{"compound": "KBaLuH6", "space_group": "P-6m2", "system": "(11-21) face", "method": "r2SCAN+rVV10", "remark": "perhaps lowered by a distortion", "surface energy [J/m²]": 0.57}
{"compound": "K2NaSr2GaAs2Te2", "space_group": "Ibam", "method": "r²SCAN", "formation energy [eV per atom]": -1.15}
{"compound": "Sc3HfB6", "space_group": "Amm2", "method": "r²SCAN", "formation energy [eV per atom]": -0.80}
{"compound": "CaLa2Ga6", "space_group": "P6/mmm", "system": "(0001) face", "method": "r²SCAN", "surface energy [J/m²]": 1.29}
{"compound": "IrPb", "space_group": "P63/mmc", "method": "r²SCAN", "magnetic moment [μB per atom]": 0.00}
{"compound": "CoAl2", "space_group": "Fm-3m", "system": "(331) face, NSP calculation", "method": "r²SCAN", "work function [eV]": 4.43}
{"compound": "Sc24Mg8B32F3", "space_group": "P3m1", "method": "r²SCAN", "remark": "the magnetic order is undecided", "magnetic moment [μB per atom]": 0.01}
{"compound": "Cs6SbTe5O11F7", "space_group": "P-1", "method": "r2SCAN+rVV10", "magnetic moment [μB per atom]": 0.00}